DFT results

DFT-r2SCAN run on Pd₁₄ZnAl (space group P4/mmm) finished: resistivity times mean free path along worst axis = 10.8 ×10⁻¹⁶ Ω m²
DFT-r2SCAN run on Pd₆AgAu₅ (space group Cmmm) finished: states at Fermi level with spin-orbit coupling = 0.60 per eV per atom